Computed values

1. Fe4Co in C2/m: PBEsol (remark: doubtful) D(E) averaged from about 0.2 eV below to about 0.2 eV above E_F 0.795 states/eV per atom